DFT results

crystal & symmetry & theory & absolute c-axis piezoelectric strain coefficient d$_{33}$ [pC/N] \\
\hline
TiPN3 & Amm2 & r²SCAN, for one domain at 0 K & 4.8 \\
BaSmO(BO3) & P-6m2 & r²SCAN, for one domain at 0 K & 0.0 \\
Ca$_7$Mg$_5$Te$_4$O$_{24}$ & P1 & r²SCAN, for one domain at 0 K & 0.2 \\
Mg$_3$GaN$_3$ & R3m & r²SCAN, for one domain at 0 K & 0.2 \\
Na$_2$S & R3m & r²SCAN, for one domain at 0 K & 25.8 \\
K3TbF6 & R3 & r²SCAN, for one domain at 0 K & 12.6 \\
KBaCoH$_6$ & F$\bar{4}$3m & r²SCAN, for one domain at 0 K & 0.0 \\
SrCO$_3$ & R3m & r²SCAN, for one domain at 0 K & 13.6 \\
ordered Zr$_{0.5}$Ti$_{0.5}$O$_2$ & Pca2$_1$ & LDA, for one domain at 0 K & 0.0 \\
SrZn$_2$O$_3$ & Cmc2$_1$ & PBEsol, for one domain at 0 K & 19.1 \\
Li2CaGeO4 & I-42m & r²SCAN, for one domain at 0 K & 0.0 \\
CaAl$_2$S$_4$ & I$\bar{4}$ & r²SCAN, for one domain at 0 K & 0.0 \\